Si dangling bond (backed by three O) with added H near the interface of SiO2 on Si0.5Ge0.5(001) strained to Si, at a depth of 3.2 Å in amorphous SiO2 from interface 2; HISS (remark: one site in one model; shallow levels aren't counted; a lower structure may be missing); equilibrium defect charge state across the full band gap of Si0.5Ge0.5 0.00 e